Q: What does r2SCAN+rVV10 give for Zr3S2Se4 [P-3m1]?
A: The formation energy is -1.67 eV/atom.

Q: What does RPA@r2SCAN give for TaRh [Cmcm] (remark: doubtful: it includes the strain energy of another functional's geometry)?
A: The formation energy is -0.45 eV/atom.